First-principles data

When a thin (001)-oriented layer of PdIn (around 10 angstroms thick, outermost indium swapped out for aluminum) is calculated with GAM, the calculated band gap is 0.00 eV.
When Sb4CuNiC2S4 in Cm is calculated with PET-OMat-S (machine-learned potential), the formation enthalpy is 0.37 eV atom⁻¹.
We ran PBEsol on the (100) surface of CeZn2Al2 in I4/mmm (4.2 Å film) and found that its specific surface energy is 1.36 J/m^2.
When a neutral indium vacancy defect (site 4 of 6) in In$_{6}$P$_{2}$As$_{3}$Sb in P3m1, no. 156 (36-atom simulation cell, with respect to the elemental phases) is calculated with BEEF-vdW (remark: doubtful: it includes the strain energy of another functional's geometry), the E$_{form}$ is -0.01 eV.
We ran HISS on the (110) face of K$_{3}$NbO$_{2}$S$_{2}$ in Fmm2, no. 42 (13.7 Å slab) and found that its calculated E$_{g}$ (direct) is 4.310 eV.
When Hf$_{4}$Fe$_{2}$PdPtSb$_{4}$ in I$\bar{4}$, no. 82 is calculated with HSE06, the bulk modulus B is 153 GPa.
When a neutral Pr vacancy in PrRu2Ge2 in I4/mmm (25-atom cell, from the pure elements) is calculated with PBEsol, the E$_{form}$ is 4.84 eV.
We ran LDA on selenium at the phosphorus position in Zr$_{5}$Pb$_{3}$P in P6$_{3}$/mcm, no. 193 (on 1 of 4 sublattice sites) (remark: doubtful: it includes the strain energy of another functional's geometry) and found that its energy of substitution is 0.46 eV.
When Ge substituting for In in UNi4In in F-43m (1 in 4) is calculated with r²SCAN (remark: doubtful: the cells may be in different spin or electronic states, so their differences needn't come from the stated change), the spin polarisation of the electronic states near the Fermi level is 50.30 % and the cell spin magnetic moment is 1.192 μ_B.
When neutral silver on the gold site in AuAg$_{2}$ in I4/mmm, no. 139 (supercell size: 27 atoms) is calculated with r2SCAN+SOC, the D(E) averaged from about 0.4 eV below to about 0.4 eV above E$_{F}$ is 0.270 states/eV per atom.
When the (100) surface of CePtSi in I41md (4.1 Å film) is calculated with r²SCAN, the D(E) averaged from about 0.2 eV below to about 0.2 eV above E$_{F}$ is 2.244 states/eV per atom.
When neutral antimony on the gallium site (next to 4 P) in Ga$_{8}$P$_{5}$Sb$_{3}$ in R3, no. 146 (supercell size: 32 atoms) is calculated with r²SCAN, the average outward displacement of the defect's nearest neighbors is 0.151 Å and the maximum host-atom displacement Δr$_{max}$ is 0.256 Å.
When a neutral O vacancy (site 1 of 3) in Ni3Se4O10Cl2 in C2/m (38-atom cell) is calculated with r²SCAN (remark: not the ground state), the cell spin magnetic moment is 12 μ_B and the largest on-site spin moment is 1.675 μ_B.
We ran LDA on CoSiGe in F$\bar{4}$3m, no. 216 and found that its cell volume per atom is 13.1 Å³ per atom.
When the (11$\bar{2}$0) face of Hg$_{2}$Zn$_{3}$SeTe$_{4}$ in R3m, no. 160 (6.5 Å slab) is calculated with HISS, the calculated band gap is 2.19 eV.
We ran r²SCAN on the (100) face of Ca$_{2}$MgNi$_{2}$ in Immm, no. 71 (10.3 Å slab) and found that its electron work function is 3.04 eV.
We ran PBEsol on a neutral Y interstitial in Y8CP3S4 in R-3m (32-atom cell) and found that its D(E) averaged from about 0.4 eV below to about 0.4 eV above E$_{F}$ is 0.356 states/eV per atom.
When the (100) face of LaRuCoB$_{2}$ in I$\bar{4}$m2, no. 119 (9.4 Å slab) is calculated with r2SCAN+rVV10, the D(E) averaged from about 0.2 eV below to about 0.2 eV above E$_{F}$ is 0.455 states/eV per atom.
When the (100) surface of Na2CdSnS4 in I-4 (9.7 Å film) is calculated with PBEsol, the electron affinity χ is 3.72 eV.
We ran AM05 on CsInBiH in P3m1, no. 156 and found that its lowest ω$_{opt}$(Γ) (< 0 if imaginary) is 48.95 cm^-1.
We ran r²SCAN on the (100) face of Ag$_{2}$CuInS$_{4}$ in I$\bar{4}$, no. 82 (11.2 Å slab) and found that its specific surface energy is 0.40 J/m^2.
When neutral calcium on the barium site in BaCaCuAl in R3m, no. 160 (28-atom simulation cell, with respect to the elemental phases) is calculated with MACE-MPA-0 (machine-learned potential), the E$_{form}$ is -0.15 eV.
We ran HSE06 on manganese at the nickel position in Heusler LiNi$_{2}$Ge (on 1 of 16 sublattice sites) (remark: doubtful: the cells may be in different spin or electronic states, so their differences needn't come from the stated change) and found that its energy of substitution is -0.72 eV.
We ran HSE06 on potassium at the strontium position in Sr$_{2}$ZrMnO$_{6}$ in Fm$\bar{3}$m, no. 225 (on 1 of 8 sublattice sites) (remark: not the ground state) and found that its calculated widest band gap in the vicinity of the Fermi level is 3.092 eV, its calculated E$_{LUMO}$ − E$_{HOMO}$ is 0.000 eV, its cell spin magnetic moment is 12.97 μ_B and its largest on-site spin moment is 2.854 μ_B.
When Ti$_{2}$Ta$_{2}$C$_{3}$ in C2/m, no. 12 is calculated with PBEsol, the D(E) averaged from about 0.2 eV below to about 0.2 eV above E$_{F}$ is 0.314 states/eV per atom, the polycrystalline shear modulus in the Voigt-Reuss-Hill approximation is 150.1 GPa, the E$_{Hill}$ is 371.5 GPa, the Poisson's ratio (Voigt–Reuss–Hill average) is 0.238, the longitudinal sound speed in the polycrystalline material is 6.635 km s⁻¹ and the transverse sound velocity v$_{t}$ of the polycrystalline aggregate is 3.892 km s⁻¹.
In the lab, MnGa2O4 (Fd-3m) shows a = 8.461 Å (spinel). When MnGa2O4 in Fd-3m is calculated with HSE06 (remark: not the ground state), the D$_{calc}$ is 5.664 g/cm³, the avg. NN distance r$_{NN}$ is 2.008 Å, the cell parameter a is 8.463 Å and the Mn–neighbour distance averaged over the 4 closest atoms is 2.039 Å.
When the (100) face of AgBGeO$_{4}$ in I$\bar{4}$, no. 82 (4.9 Å slab) is calculated with PBEsol, the ionisation energy is 5.40 eV.
We ran HSE06 on the (10$\bar{1}$0) face of La$_{3}$Rh$_{2}$AgIn$_{3}$ in P$\bar{6}$2m, no. 189 (6.5 Å slab) and found that its calculated band gap is 0.00 eV.
We ran DD-r2SCANH on copper at the mercury position in Cd$_{2}$HgZnS$_{4}$ in Pm, no. 6 (on 1 of 4 sublattice sites) (remark: doubtful) and found that its calculated widest band gap in the vicinity of the Fermi level is 1.024 eV.
We ran SOGGA on the (001) face of Mg$_{5}$In$_{2}$Sn$_{2}$ in C2/m, no. 12 (18.5 Å slab) and found that its D(E) averaged from about 0.2 eV below to about 0.2 eV above E$_{F}$ is 0.382 states/eV per atom.
We ran PBEsol on nickel at the gold position in Hf$_{4}$Pt$_{3}$Au in Pm, no. 6 (on 1 of 4 sublattice sites) and found that its D(E) averaged from about 0.4 eV below to about 0.4 eV above E$_{F}$ is 0.669 states/eV per atom.
We ran evGW@r2SCAN on TeS in P1 and found that its calculated widest band gap in the vicinity of the Fermi level is 1.171 eV and its calculated E$_{LUMO}$ − E$_{HOMO}$ is 1.171 eV.